First-principles data

At the r²SCAN level, Cr on Si's site in beta-Si3N4 (space group P63/m) shows a local magnetic moment on the Cr atom in charge state -1, within its PAW sphere of 2.46 μB and a local magnetic moment on the Cr atom in charge state -2, within its PAW sphere of 3.08 μB. At the LAK + Boltzmann transport level, fcc Rh(111) capped with a thin melt-quenched Ru layer (layer of 32 atoms per nm², mean of 2 samples, 100 Å² surface cell) (remark: the same calculation in r2SCAN missed its lab check; a learned potential made the layer; so thin a layer can crystallize, which makes the result depend on the cell) shows a 1 − p, with p the Fuchs specularity parameter (0 for specular reflection) of 0.582 and a (ρ − ρ_bulk)·d per surface of a thick film of 3.01 μΩ cm nm. At the HSE level, an added F atom (bonded to 1 Zn at 1.99 Å, 1 Hf at 2.17 Å and 1 Ga at 2.17 Å; 0.6 Å into the amorphous In3GaZn2O8 from the interface) at an O vacancy with added F (charge +1; 0.6 Å into the amorphous In3GaZn2O8 from the interface) in a stack of amorphous HfO2 on amorphous In3GaZn2O8 (remark: one small model of the interface; includes a wider rearrangement of the stack) shows a ground-state intrinsic atomic orbital (IAO) charge on the fluorine atom of -0.59 e. At the r²SCAN with HSE06 band edges + a polaron self-interaction correction level, P on C's site in Si2CN4 (space group Aea2) (with chemical potentials relative to the elements of -1.09 eV for P and 0 eV for C) (remark: the host itself is unstable; the chemical potentials are unsure; not converged with the cell's size; not checked against measurements) shows a formation energy at the VBM for charge state 0 of 1.72 eV and a formation energy for EF in the middle of the band gap of 1.72 eV. According to ωB97M-V//ωB97X-D3(BJ), the gas-phase dissociation SiH3(CH2Ph)⁺ → SiH2(CH2Ph) + H⁺ (remark: not checked against measurements) has a dissociation energy at 0 K of 9.08 eV. According to r²SCAN (VASP), W substituting for Al at the (111) coherent twin boundary in Al (space group No. 225) (remark: not checked against measurements; the reference site may not be converged) has a segregation energy at the site closest to the fault plane (negative = bound) of -0.066 eV. At the r²SCAN+rVV10 level, one CH4 molecule in non-crystalline silicon oxycarbide containing 9 atom % C but no H (simulation cell Si₄₂C₁₀O₆₄) (at one cell's lowest site, centred 3.49 Å from the nearest atom of the undisturbed glass, closest contact H to O 2.76 Å, at rest) (remark: the glass is a bond-switching model) shows a highest harmonic normal-mode frequency of the gas species with the glass network fixed of 3130 cm-1, a 2nd highest harmonic frequency from the guest-only partial Hessian of 3130 cm-1, a 3rd highest harmonic eigenfrequency of the guest with the glass immobilised of 3120 cm-1, a 4th largest harmonic wavenumber of the guest species with the host immobilized of 3010 cm-1, a 5th largest harmonic wavenumber of the guest species with the host immobilized of 1540 cm-1 and a 6th largest harmonic wavenumber of the guest species with the host immobilized of 1540 cm-1. At the HSE06 on r²SCAN geometries level, an O atom (bonded to 4 In at 2.10 to 2.30 Å) in amorphous In-Ga-Zn oxide (In:Ga:Zn = 10:1:1) (defect-free, quenched sample 3) (remark: such values missed their lab check; a learned potential made the glass) shows a C_Q(¹⁷O) of 2.69 MHz. At the r²SCAN on r²SCAN+rVV10 geometries level, an O atom (in CO; bonded to C, and to W of the surface) of the adsorbed product of the step Ru(dmbd)(CO)3 → Ru(dmbd)(CO)2* + CO* (dmbd = 2,3-dimethylbutadiene) on pristine tungsten (110) substrate (coverage 0.88 per nm²) (remark: the product may have lower forms) shows an initial-state Bader charge of O (no core hole) of -1.19 e, a Bader charge on core-ionised O, counting the hole's positive charge of -0.78 e and a Bader electrons gained by the adsorbate upon core-hole creation (overestimates the charge transfer) of 0.90. At the LAK on r²SCAN geometries level, an O atom (of a hydroxyl; neighbours Zn at 2.15 Å (which has 3 O), In at 2.18 Å (6 O), In at 2.37 Å (5 O); H at 0.977 Å; 0.98 Å from the defect) at interstitial H (charge -1; as a hydroxyl; nearest metals Ga at 2.4 Å, In at 2.5 Å, Zn at 2.5 Å, In at 2.8 Å and In at 2.8 Å) in a-InGaZnO₄ cooled at a rate of 270 × 10¹² K/s (remark: such values missed their lab check; a learned potential made the glass; metals trap two of the electrons, and in HSE06 such forms are almost never as stable as charge +1; includes a lasting rearrangement of the glass; the sign means little, as η is near 1) shows a C_Q(¹⁷O) of -4.61 MHz and a η (EFG) of 0.92. At the rev-vdW-DF2 level, cyclo[CCHCHCHCH] adsorbed on Si-terminated HfSi(210) (axes b < c < a) (remark: this method missed its lab check) shows a formation energy referenced to gas-phase CH₄ and H₂ of 4.66 eV. According to scalar-relativistic CCSD(T), an isolated pair of neutral Ne and Br atoms (lowest electronic state found, head-on collision, by centre-of-mass energy) (remark: not checked against measurements) has a minimum interatomic separation R_min in a collision at 1000 eV of 0.4455 angstrom and a minimum interatomic separation R_min in a collision at 3000 eV of 0.2922 angstrom.